[DD-RSH-CAM] α-Si3N4 [P31c], In on Si's site, on the 6c site with 4 N neighbours at a mean 1.74 Å (remark: a charge may not be stable; this method missed its lab check on levels): zero-phonon line energy E_ZPL for capture of an electron by the defect with charge 0 = 5.93 eV, E_rel (e⁻ capture at q = 0) = 1.08 eV, average phonon energy for electron capture in charge state 0 = 86 meV, lower bound on the electron–phonon coupling strength (Huang–Rhys S) for electron capture at defect charge 0 = 12.6, classical activation energy for non-radiative electron capture by a centre of charge 0 = 5.45 eV, PL band maximum ħω_max for radiative capture of a CBM electron in charge state 0 = 4.85 eV
[DD-RSH-CAM] bixbyite In2O3 [Ia-3], interstitial Au (remark: a lower state may be missing; a charge may not be stable; this method missed its lab check on levels): zero-phonon line energy E_ZPL for capture of an electron by the defect with charge +2 = 2.18 eV, E_rel (e⁻ capture at q = +2) = 1.14 eV, average phonon energy for electron capture in charge state +2 = 48 meV, classical activation energy for non-radiative electron capture by a centre of charge +2 = 0.24 eV, PL band maximum ħω_max for radiative capture of a CBM electron in charge state +2 = 1.04 eV, emission linewidth at 300 K for electron capture by the +2 charge state = 0.64 eV
[HSE] ZrHfO4 [P-1], Na(i), alloy with an ordered atomic arrangement (remark: a lower state may be missing; the carriers may be the host's own; this method missed its lab check on levels): 0–0 transition energy for hole capture starting from charge state 0 = 5.07 eV, lattice relaxation energy for hole capture by the 0 charge state = 0.98 eV, PL band maximum ħω_max for radiative capture of a VBM hole in charge state 0 = 4.09 eV, free-to-bound emission linewidth at 300 K (hole capture in charge state 0) = 0.64 eV
[r2SCAN+rVV10 with HSE06 band edges] 2H-WS2, I(S) (remark: this method missed its lab check on levels): 0–0 transition energy for hole capture starting from charge state 0 = 1.17 eV, lattice relaxation energy for hole capture by the 0 charge state = 0.07 eV, free-to-bound emission linewidth at 300 K (hole capture in charge state 0) = 0.14 eV
[HSE] Si2ON2 [Cmc2_1], B(Si) (remark: a lower state may be missing; not checked against measurements): zero-phonon line energy E_ZPL for capture of an electron by the defect with charge 0 = 5.54 eV, E_rel (e⁻ capture at q = 0) = 1.05 eV, average phonon energy for electron capture in charge state 0 = 103 meV, lower bound on the electron–phonon coupling strength (Huang–Rhys S) for electron capture at defect charge 0 = 10.2, classical activation energy for non-radiative electron capture by a centre of charge 0 = 4.81 eV, PL band maximum ħω_max for radiative capture of a CBM electron in charge state 0 = 4.49 eV
[r2SCAN with HSE06 band edges + a polaron self-interaction correction] rutile GeO2 [P42/mnm], Ta on Ge's site (remark: this method missed its lab check on levels): 0–0 transition energy for hole capture starting from charge state 0 = 3.23 eV, lattice relaxation energy for hole capture by the 0 charge state = 0.71 eV, mean phonon energy ħω for hole capture at q = 0 = 91 meV, lower bound on the Huang–Rhys factor S for hole capture in charge state 0 = 7.8, classical barrier ΔEb for non-radiative hole capture in the 0 charge state = 2.23 eV, free-to-bound emission linewidth at 300 K (hole capture in charge state 0) = 0.62 eV
[HSE] 4H-SiC [P63mc], interstitial Mo (remark: a lower state may be missing; this method missed its lab check on levels): 0–0 transition energy for hole capture starting from charge state 0 = 1.88 eV, lattice relaxation energy for hole capture by the 0 charge state = 0.40 eV, mean phonon energy ħω for hole capture at q = 0 = 82 meV, lower bound on the Huang–Rhys factor S for hole capture in charge state 0 = 4.9, classical barrier ΔEb for non-radiative hole capture in the 0 charge state = 1.37 eV, PL band maximum ħω_max for radiative capture of a VBM hole in charge state 0 = 1.48 eV
[HSE] cubic BN, O(i) (remark: a lower state may be missing; this method missed its lab check on levels): zero-phonon line energy E_ZPL for capture of an electron by the defect with charge +1 = 4.41 eV, E_rel (e⁻ capture at q = +1) = 0.61 eV, average phonon energy for electron capture in charge state +1 = 154 meV, lower bound on the electron–phonon coupling strength (Huang–Rhys S) for electron capture at defect charge +1 = 4.0, classical activation energy for non-radiative electron capture by a centre of charge +1 = 5.92 eV, PL band maximum ħω_max for radiative capture of a CBM electron in charge state +1 = 3.80 eV
[DD-RSH-CAM] ScAl7N8 [Cm], interstitial Mg, an ordered alloy (remark: a lower state may be missing; the carriers may be the host's own; this method missed its lab check on levels): 0–0 transition energy for hole capture starting from charge state +1 = 5.21 eV, lattice relaxation energy for hole capture by the +1 charge state = 1.17 eV, mean phonon energy ħω for hole capture at q = +1 = 74 meV, lower bound on the Huang–Rhys factor S for hole capture in charge state +1 = 15.9, classical barrier ΔEb for non-radiative hole capture in the +1 charge state = 3.46 eV, PL band maximum ħω_max for radiative capture of a VBM hole in charge state +1 = 4.03 eV
[DD-RSH-CAM] sapphire (Al2O3), Be(Al) (remark: this method missed its lab check on levels): zero-phonon line energy E_ZPL for capture of an electron by the defect with charge 0 = 7.33 eV, E_rel (e⁻ capture at q = 0) = 1.64 eV, average phonon energy for electron capture in charge state 0 = 78 meV, lower bound on the electron–phonon coupling strength (Huang–Rhys S) for electron capture at defect charge 0 = 20.9, classical activation energy for non-radiative electron capture by a centre of charge 0 = 4.95 eV, PL band maximum ħω_max for radiative capture of a CBM electron in charge state 0 = 5.69 eV
[r2SCAN with HSE06 band edges] cubic AlP, Sb(Al): 0–0 transition energy for hole capture starting from charge state +1 = 1.21 eV, lattice relaxation energy for hole capture by the +1 charge state = 0.31 eV, mean phonon energy ħω for hole capture at q = +1 = 41 meV, lower bound on the Huang–Rhys factor S for hole capture in charge state +1 = 7.5, classical barrier ΔEb for non-radiative hole capture in the +1 charge state = 0.66 eV, free-to-bound emission linewidth at 300 K (hole capture in charge state +1) = 0.33 eV
[DD-RSH-CAM] w-AlN, Ti(Al) (remark: this method missed its lab check on levels): 0–0 transition energy for hole capture starting from charge state 0 = 3.91 eV, lattice relaxation energy for hole capture by the 0 charge state = 0.90 eV, mean phonon energy ħω for hole capture at q = 0 = 88 meV, lower bound on the Huang–Rhys factor S for hole capture in charge state 0 = 10.2, classical barrier ΔEb for non-radiative hole capture in the 0 charge state = 2.53 eV, PL band maximum ħω_max for radiative capture of a VBM hole in charge state 0 = 3.01 eV
[r2SCAN with HSE06 band edges] Al3YN4 [Cm], As(N), chemically ordered alloy, 2a site, 4 Al neighbors, mean bond length 2.02 Å (remark: a lower state may be missing; a charge may not be stable): zero-phonon line energy E_ZPL for capture of an electron by the defect with charge +1 = 2.78 eV, E_rel (e⁻ capture at q = +1) = 0.51 eV, average phonon energy for electron capture in charge state +1 = 64 meV, lower bound on the electron–phonon coupling strength (Huang–Rhys S) for electron capture at defect charge +1 = 8.0, classical activation energy for non-radiative electron capture by a centre of charge +1 = 2.52 eV, emission linewidth at 300 K for electron capture by the +1 charge state = 0.46 eV
[DD-RSH-CAM] wurtzite CdS [P6_3mc], C(S): 0–0 transition energy for hole capture starting from charge state -1 = 1.68 eV, lattice relaxation energy for hole capture by the -1 charge state = 0.59 eV, mean phonon energy ħω for hole capture at q = -1 = 24 meV, lower bound on the Huang–Rhys factor S for hole capture in charge state -1 = 24.4, classical barrier ΔEb for non-radiative hole capture in the -1 charge state = 0.51 eV, PL band maximum ħω_max for radiative capture of a VBM hole in charge state -1 = 1.10 eV
[HSE] alpha-quartz SiO2, Ce(Si) (remark: not checked against measurements): 0–0 transition energy for hole capture starting from charge state -1 = 4.76 eV, lattice relaxation energy for hole capture by the -1 charge state = 1.20 eV, mean phonon energy ħω for hole capture at q = -1 = 93 meV, lower bound on the Huang–Rhys factor S for hole capture in charge state -1 = 13.0, classical barrier ΔEb for non-radiative hole capture in the -1 charge state = 2.64 eV, PL band maximum ħω_max for radiative capture of a VBM hole in charge state -1 = 3.56 eV
[r2SCAN with HSE06 band edges] diamond cubic Si [Fd-3m], H on Si's site (remark: not converged with the cell's size; this method missed its lab check on levels): zero-phonon line energy E_ZPL for capture of an electron by the defect with charge +1 = 0.82 eV, E_rel (e⁻ capture at q = +1) = 0.18 eV, average phonon energy for electron capture in charge state +1 = 54 meV, lower bound on the electron–phonon coupling strength (Huang–Rhys S) for electron capture at defect charge +1 = 3.4, classical activation energy for non-radiative electron capture by a centre of charge +1 = 0.55 eV, emission linewidth at 300 K for electron capture by the +1 charge state = 0.26 eV
[r2SCAN with HSE06 band edges] zinc blende GaAs [F-43m], Al(i) (remark: a lower state may be missing; an unsure finite-size correction): zero-phonon line energy E_ZPL for capture of an electron by the defect with charge +3 = 0.95 eV, E_rel (e⁻ capture at q = +3) = 0.06 eV, emission linewidth at 300 K for electron capture by the +3 charge state = 0.13 eV